Simulation summary

1. Nb_Ni in FM Ni(100) (site depth 3.4 Å): rev-vdW-DF2 Nb height above the topmost atoms of the clean surface -3.41 Å, off-center displacement of Nb 0.04 Å, minimum Nb–Ni interatomic distance 2.49 Å, Bader charge of the niobium atom 1.18 e, change in slab magnetic moment Δμ -4.4 μB, Δr_max (host atoms) 0.12 Å
2. orthorhombic iridium monosilicide (Pnma), Re impurity, chemical-potential range limited by precipitation of the pure elements or by vacancies forming spontaneously, without other compounds as competing phases: r2SCAN (remark: not checked against measurements) activation energy for interstitial diffusion at equilibrium under Ir-rich conditions, referenced to the most stable site 3.73 eV, activation energy for interstitial diffusion at equilibrium under Si-rich conditions, referenced to the most stable site 5.19 eV
3. tetragonal TiAlN2 (I4_1/amd), I interstitial migration, at rest I takes a site of N and pushes that atom out, at the highest saddle for diffusion within the (001) plane, I next to 4 N and 3 Al and 4 Ti, host N displaced off the lattice sites: r2SCAN net Bader charge of iodine -0.55 e, Bader atomic volume of iodine 19.2 Å³
4. tetragonal P42/nmc Hf0.25Zr0.75O2 with Mg substituting 3.12% of the cation sites and charge-compensating vacancies on 1.56% of the O sites, σ = 0, single SQS configuration, Zr24Hf7MgO63: r²SCAN+rVV10 V per cation 33.31 Å³
5. breaking of the Si-N bond by OH⁻(aq) in SiN_x modeled as the cluster Si(OH)3-NHSi(NH2)3, extra explicit waters: 3, etchant: 1 M, mechanism: associative: ωB97M-V/C-PCM//B3LYP-D4 (remark: this method missed its lab check) Gibbs free energy of the reactant complex relative to the separated reactants at 25 °C 8.1 kJ mol⁻¹, free energy of the Si–O bond-forming transition state TS1 relative to the isolated reactants at 25 °C 43.7 kJ mol⁻¹, free-energy difference at 25 °C (first intermediate, an adduct, minus separated reactants) 25.6 kJ mol⁻¹, relative free energy of the second transition structure (H transfer) at 25 °C, with the sum of the isolated reactants set to zero 55.7 kJ mol⁻¹, G(INT2, adduct) − G(separated reactants) at 25 °C 35.9 kJ mol⁻¹, G_rel of the 3rd TS (Si–N bond scission with H transfer, T = 25 °C, zero at isolated reactants) 35.5 kJ mol⁻¹
6. Si vacancy with added 3 H near the interface of SiO2 on Si(001) (model 2), 2.7 Å deep in Si, measured from interface 1: HSE06 (remark: one site in one model) total spin magnetic moment (q = +1) 0.00 μB
7. the gas-phase oxidative addition Rh(acac) + H2S → RhH(acac)(SH), acac: acetylacetonate: r²SCAN-D4//ωB97X-D3(BJ) (remark: the same calculation in ωB97M-V missed its lab check on activation energies; a ground state's spin is unsure; part of the path wasn't followed, so the barrier may be higher) triplet-path TS enthalpy at 298 K with respect to infinitely separated reactants -127.6 kJ mol⁻¹
8. the transition state of the gas-phase silylation GeH4 + SiH2Cl2 → GeH3SiHCl2 + H2, singlet path: ωB97X-D3(BJ) imaginary frequency magnitude 1309 1/cm, additional inter-reactant H–Si bond distance 1.59 Å, Mayer bond order for the additional inter-reactant H-Si bond 0.43, Hirshfeld charge of the first reactant fragment 0.13 e
9. diffusion of the pair of substitutional Mg and a vacancy on Si sites along the Σ11 (113)[1-10] symmetric tilt grain boundary in fluorite NiSi2: r2SCAN (remark: not checked against measurements) defect segregation energy, E_seg, from the NiSi2 bulk to the boundary (negative for attraction) -1.13 eV
10. wurtzite ZnO (P63mc), Pd on Zn's site, charge 0, spin 1, about Cs symmetry, nucleus: Zn with 4 O at 1.96 to 1.99 Å, 3.12 Å from the atom with the most spin, mean of 2 alike: HSE06 eQV_zz/h (⁶⁷Zn) -4.24 MHz, ηQ 0.81, atomic spin population (Voronoi partitioning) 0.003 electrons, site-projected net spin of s character (PAW sphere) -0.001 electrons, p contribution to the site's PAW-sphere spin magnetisation -0.001 electrons, d-projected spin magnetization within the atom's PAW sphere 0.003 electrons
11. amorphous InGaZnO4, O atom (bonded to 1 In, 1 Ga and 2 Zn; 2.92 Å from the defect) at an O vacancy with one H 4.2 Å away (charge -1; as H on metal; the missing O was bonded to 2 In, 1 Ga and 1 Zn; the metals nearest to the vacant site are In at 1.6 Å, In at 2.0 Å, Zn at 2.2 Å, Ga at 3.3 Å and Ga at 3.4 Å): r2SCAN (remark: not checked against measurements; a learned potential made the glass; metals trap two of the electrons, and in HSE06 such forms are almost never as stable as charge +1; without the cell's charged background, about 0.2 eV higher per unit of positive charge; with the core hole its sign may differ) initial-state contribution to the O 1s binding energy shift from the average over O atoms in the defect-free film -0.04 eV, O 1s binding energy shift in the initial-state approximation, relative to the same atom without the defect -0.09 eV
12. clean (0001) surface of ruthenium, band of the antisymmetric deformation of CH3 bonded to N (mixed with the umbrella of CH3 bonded to N; the lower in wavenumber of 2 such; 4 modes per cell) at the reacting site after the step Ta(NMe2)5 → Ta(NMe2)4* + NMe2*, cell area 1.0 nm²: rev-vdW-DF2 (remark: such values missed their lab check in r2SCAN+rVV10; the product may have lower forms) ω_harm (intensity-weighted mean) 1352 1/cm